Computed values

| Crystal | Symmetry | System | Theory | Ionization potential [eV] |
|---|---|---|---|---|
| ordered K0.5Na0.5CuTe (11-20) surface | P-3m1 | 11.0 Å thick | SCAN+rVV10 | 4.19 |